| Crystal | Case | Method | Remark | Result |
|---|---|---|---|---|
| O-site N dopant in amorphous InGaZnO (In/Ga/Zn = 1/4/1) | O site originally coordinated by three Ga atoms at 1.83, 1.87 and 1.97 Å | HSE06 (relaxed in HSE06) | a learned potential made the glass; not checked against measurements, and a related check on crystals missed; one site in one model | effective electron–electron correlation energy U -0.08 eV |
| nitrogen substituting for oxygen in amorphous indium zinc oxide with In:Zn = 1:1 | first shell of the O site before the defect is introduced: Zn at 1.96 Å, In at 2.02 and 2.14 Å | DFT-HSE06 | a learned potential made the glass; not checked against measurements, and a related check on crystals missed; a single hole may be bound too weakly; one site in one model | effective electron–electron correlation energy U 0.35 eV |
| an interstitial O2 molecule in amorphous InGaZnO4 (cooled at 270 K/ps) | at a site beside a void where it rests at charge 0 as a triplet O2 molecule, with O bonded to In at 2.57 Å, and O bonded to no metal | HISS | a learned potential made the glass; not checked against measurements, and a related check on crystals missed; one site in one model | effective electron–electron correlation energy U 0.64 eV |
| V_Si near the interface of SiO2 on the polar faces of 4H-SiC | 6.4 Å from the SiO2/4H-SiC(000-1) interface (C face, interface 2), on the SiC side, site bonded to 4 C | DFT-HSE06 | one site in one model; the defect moves or rebonds away from this site; a broken-symmetry spin state; this method missed its lab check | defect effective U parameter centered on charge state +1 0.82 eV; defect effective U parameter centered on charge state 0 -0.02 eV; defect effective U parameter centered on charge state -1 0.31 eV |